First-principles data

H loss from SiH3CH3* to give SiH2CH3* and H* on the Si-terminated (110) facet of Mo3Si already carrying 11.1 C adatoms per nm², in-plane cell area 1.35 nm² by optB88-vdW//rev-vdW-DF2 (remark: the same calculation in rev-vdW-DF2 missed its lab check on clean surfaces' barriers; the layer has a lower arrangement that the search missed; the surface itself rearranges; counts from the reactant's rearranged layer; may include a further rebuilding of the surface; any barrier to entering the layer is left out) => energy of the transition state relative to the gas-phase reactant 0.09 eV
the reaction CH3OH* → CH2OH* + H* on Mo(110) precovered with 5.3 Cl per nm², 1.12 nm² cell by optB88-vdW//rev-vdW-DF2 (remark: the same calculation in rev-vdW-DF2 missed its lab check on clean surfaces' barriers; the barrier may be too high, as the path starts above the reactants' lowest state; any barrier to entering the layer is left out) => energy of the transition state relative to the gas-phase reactant 0.32 eV
the reaction Ti(N(CH3)2)2Cl2* → Ti(N(CH3)2)2Cl* + Cl* on Al-terminated γ-TiAl(110) precovered with 3.7 N(CH3)2 per nm², 1.37 nm² cell by RPBE//rev-vdW-DF2 (remark: may include the slab's own magnetism; the program warned about an electronic state; the layer rearranges into a higher form than its reference, and a lower one may exist) => energy of the transition state relative to the gas-phase reactant 3.78 eV
reaction Ni(EtCp)2* → Ni(cyclo[C(CHCH3)CHCHCHCH])(EtCp)* + H* on Ni/Si-terminated NiSi(111) precovered with 5.2 Cl per nm², in-plane cell area 1.54 nm² by r²SCAN+rVV10//rev-vdW-DF2 (remark: the same calculation in rev-vdW-DF2 missed its lab check on clean surfaces' barriers; the layer rearranges into a higher form than its reference, and a lower one may exist; the search may have missed a lower arrangement of the layer; any barrier to entering the layer is left out) => energy of the transition state relative to the gas-phase reactant -0.31 eV
WO2Cl2* → WOCl2* + O* on Si-terminated tetragonal WSi2(112) with 12.1 O/nm² preadsorbed, in-plane cell area 1.24 nm² by optB88-vdW//rev-vdW-DF2 (remark: the same calculation in rev-vdW-DF2 missed its lab check on clean surfaces' barriers; the barrier may be far too high, as the path may not begin at the reactant's lowest pose; the surface itself rearranges; the layer rearranges into a higher form than its reference, and a lower one may exist; may include a further rebuilding of the surface; only an estimate, as no saddle converged) => energy of the transition state relative to the gas-phase reactant -0.98 eV, energy of the transition state less that on the clean surface, both relative to the gas 0.96 eV
reaction Rh(acac)(cod)* → Rh(cod)* + acac* on Rh(211) precovered with 5.6 CH3 per nm², 1.78 nm² cell, acac: acetylacetonate, cod: 1,5-cyclooctadiene by RPBE//rev-vdW-DF2 (remark: the barrier may be too high, as the path starts above the reactants' lowest state; DFT didn't follow the whole path; the top lies below the separated reactants or products) => energy of the transition state relative to the gas-phase reactant 3.23 eV
the reaction CH3CH2OH* → CH2CH2OH* + H* on Ru(0001) precovered with 9.8 O per nm², 1.02 nm² cell by r²SCAN+rVV10//rev-vdW-DF2 (remark: the same calculation in rev-vdW-DF2 missed its lab check on clean surfaces' barriers; any barrier to entering the layer is left out) => energy of the transition state relative to the gas-phase reactant -0.47 eV
Al(CH3)2Cl* → Al(CH3)Cl* + CH3* on F-precovered, Al-terminated RuAl(100) (13.0 F/nm²), in-plane cell area 1.07 nm² by rev-vdW-DF2 (remark: this method missed its lab check on clean surfaces' barriers; the barrier may be too high, as the path starts above the reactants' lowest state; the surface itself rearranges; the layer rearranges into a higher form than its reference, and a lower one may exist; any barrier to entering the layer is left out) => energy of the transition state relative to the gas-phase reactant -0.67 eV